First-principles data

| Formula | Symmetry | Method | Remark | Heat of formation [eV per atom] |
|---|---|---|---|---|
| Ti3IrO | No. 63 | BLYP | doubtful: it includes the strain energy of another functional's geometry | -1.55 |
| Sc4Zn | I4/mmm | DFT-r2SCAN | - | -0.14 |
| In4AgAu7Bi2Sb2 | No. 8 | DFT-r2SCAN | - | -0.09 |
| W3GeSi5 | No. 42 | MS-B86bl | doubtful: it includes the strain energy of another functional's geometry | -0.24 |
| Sr2InGa3S8 | P222 | DFT-HSE06 | - | -1.23 |
| Cs2GeCl4Br2 | I4/mmm | PET-OMAD-S (machine-learned potential) | - | -1.41 |
| Sr2MgGa2As4 | C2/m | DFT-PBEsol | - | -0.70 |
| Fe8Pt2NiPd | No. 12 | DFT-r2SCAN | doubtful: it includes the strain energy of another functional's geometry | -0.09 |
| CaZn2Al2 | P4/nmm | DFT (LDA) | doubtful: it includes the strain energy of another functional's geometry | -0.29 |
| LaPt2Zn2 | No. 139 | r²SCAN+SOC | doubtful: it includes the strain energy of another functional's geometry | -0.87 |
| Sr3MgPd3 | No. 63 | r²SCAN+SOC | doubtful: it includes the strain energy of another functional's geometry | -0.59 |
| ordered CsMg0.5Zn0.5TlF4 | No. 38 | SevenNet-l3i5+D3(BJ) (machine-learned potential) | - | -2.64 |